DFT results

Within DFT (r2SCAN), the calcium chromium tantalum oxide Ca₇CrTa₃₂O₈₈ [C2] (remark: the magnetic order is undecided) is found to have a magnetic moment of 0.0 μB per atom. the yttrium magnesium nickel oxide YMg₇Ni₁₆O₃₂ [I4̄2m] was studied in r2SCAN+U (remark: the magnetic order is undecided), where its magnetic moment equals 0.3 μB per atom.